amorphous InGaZnO4 (cooled at 270 K/ps), O atom (bonded to 3 In and 1 Zn; 2.98 Å from the defect) at interstitial H (charge +1; as a hydroxyl; nearest metals Zn at 2.6 Å, Zn at 2.6 Å, Zn at 2.7 Å, In at 2.9 Å and Ga at 3.1 Å) / r2SCAN (remark: not checked against measurements; a learned potential made the glass; without the cell's charged background, about 0.2 eV higher per unit of positive charge; with the core hole its sign may differ) / initial-state O 1s binding-energy shift (relative to its element's mean in the defect-free film): 0.17 eV / initial-state O 1s binding-energy shift (relative to the same atom without the defect): -0.25 eV